DFT results

ordered Sc0.25Ga0.25Al0.5N in P-42m, no. 111 (+0.8% biaxial strain in the (001) plane) was studied in DFT (PBEsol), where its static εr equals 10.5. AlAs6B5 in Pm, no. 6 (+1% biaxial strain in the (100) plane) was studied in rev-vdW-DF2, where its first-shell As bond distance (max.) equals 2.395 Å and its ε⊥ (normal to the (100) plane) equals -0.387 %. AgAlCo in P3m1, no. 156 was studied in r2SCAN meta-GGA, where its mean atomic volume equals 14.4 Å³ per atom. Within DFT-LDA, CoCuTi2 in P4/mmm, no. 123 (remark: doubtful) is found to have a net magnetization of 0.00 Bohr magnetons per atom. Within DFT (PBE), Cr2N7Ti5 in C2/m, no. 12 (C2/m order with 38% unlike pairs) is found to have a calculated energy gap of 0.00 eV. Within rVV10, CNTaV in R3m, no. 160 (remark: doubtful: it includes the strain energy of another functional's geometry) is found to have a formation enthalpy of -0.73 eV atom⁻¹. BiCs4F12Ta in P-3m1, no. 164 (-2% uniaxial strain along [1-100]) was studied in SevenNet-0+D3(BJ) (machine-learned potential), where its mean atomic volume equals 22.3 Å³ per atom. MgO3Zn2 in P3m1, no. 156 was studied in DFT (PBEsol) (remark: doubtful), where its hole conductivity effective mass (directional harmonic mean) equals 0.611 m_0.